Crystal  Symmetry  System  Theory  Remark  ΔE_sub [eV]
Cd3Hg3S5Se  P1, triclinic  In_{Hg} center (site 1 of 3), 1 in 9  r²SCAN+D3(BJ)+SOC  doubtful: it includes the strain energy of another functional's geometry  -0.63
MgAlB4  P6/mmm, hexagonal  Tl_{Al} center, 1 in 4  HSE06  doubtful: it includes the strain energy of another functional's geometry  5.42
Ga6N3P2As  Pm, monoclinic  Cd_{Ga} center (site 4 of 6), 1 in 12  PET-OMat-S (machine-learned potential)  -  1.67
SrMnF6  R-3m, rhombohedral  O_{F} center, 1 in 24  SOGGA  doubtful: it includes the strain energy of another functional's geometry  2.78
MgTi3C  Pm-3m, cubic  Cu_{Mg} center, 1 in 7  PET-OMat-S (machine-learned potential)  -  -0.09
CaPd3V4O12  Im-3  Mo substituting for V, 1 in 8  SCAN+rVV10  doubtful: it includes the strain energy of another functional's geometry  1.62
ferroelectric LiNbO3  -  Pd_{Li} center, 1 in 14  optB86b-vdW  doubtful: it includes the strain energy of another functional's geometry  5.31
La6BiSb3Te2  P-1, triclinic  Ba_{La} center (next to 1 Bi, 3 Sb and 2 Te), 1 in 18  GAM  doubtful: it includes the strain energy of another functional's geometry  0.10